| crystal | symmetry | method | result |
|---|---|---|---|
| SrMg2Ga | P4/nmm | DFT-r2SCAN | wavelength (dip in reflectance) 590 nm; reflectance (dip in reflectance) 65 % |
| V4W3Mo | Pmmm | DFT-r2SCAN | nearest neighbours (V–Mo) 2.64 Å; nearest neighbours (V–W) 2.65 Å |
| Mg4PtSi2 | R-3m | DFT-r2SCAN | energy of formation -0.36 eV per atom |
| NbVCAs | P-3m1 | DFT-r2SCAN | interband ε2 (0.5 eV) 36; interband ε2 (0.75 eV) 44; interband ε2 (1 eV) 49; interband ε2 (1.25 eV) 34; interband ε2 (1.5 eV) 28; interband ε2 (2 eV) 20 |
| NbPd2 | Immm | DFT-r2SCAN | field gradient Vzz (Nb) -3.63 ×10²¹ V/m²; field gradient's asymmetry (Nb) 0.77; quadrupole coupling size (Nb) 28.1 MHz; highest NQR line (Nb) 4.44 MHz |
| C12H14CdCl4N2 | P21/c | r2SCAN+rVV10 | calculated least direct gap 3.62 eV |
| RbTlSbF5 | Cmcm | DFT-r2SCAN | distance to the next valence band 0.06 eV |
| Cu3SnSeS3 | Cm | DFT-r2SCAN | energy of formation -0.41 eV per atom |
| Gd2Sc2Tl2O | I4/mmm | DFT-r2SCAN | quadrupole coupling size (Sc) 8.69 MHz; highest NQR line (Sc) 1.83 MHz; field gradient Vzz (Tl) 0.75 ×10²¹ V/m²; field gradient's asymmetry (Tl) 0.33; field gradient Vzz (O) 1.67 ×10²¹ V/m²; field gradient's asymmetry (O) 0.02 |
| WCo2Ru | P4/mmm | DFT-r2SCAN | log moment slope with log volume 5.19; hydrostatic bulk modulus 243 GPa |
| Ba2GeTe2Se2 | P21/m | r2SCAN+rVV10 | hole mass (along b) 0.27 m_e; hole mass (normal to the ab plane) 1.2 m_e; hole mass (along a) 1.3 m_e |
| ZrCoSi2 | Immm | DFT-r2SCAN | elastic constant (C44) 106 GPa; elastic constant (C55) 82.3 GPa; elastic constant (C66) 97.6 GPa |
| Nb2VC2 | C2/m | DFT-r2SCAN | elastic constant (C44) 98.4 GPa; elastic constant (C55) 144 GPa; elastic constant (C66) 123 GPa; elastic constant (C15) 1.9 GPa; elastic constant (C25) 8.6 GPa; elastic constant (C35) -2.2 GPa |
| NaY3Te4 | Cmmm | r2SCAN+rVV10 | volume 29.4 Å³ per atom |
| C11H18Cl2N4OZn | P-1 | r2SCAN+rVV10 shifted to the HSE06 gap | refractive index at 589 nm (at 45° from b) 1.63; refractive index at 589 nm (at 39° from c) 1.71; refractive index at 589 nm (nearly perpendicular to the bc plane) 1.79 |
| ruthenium tetrabromide (RuBr4) | P2/m | r2SCAN+rVV10 | energy above hull 0.0 meV/atom; cohesive energy 2.89 eV/atom; density 5.15 g/cm³ |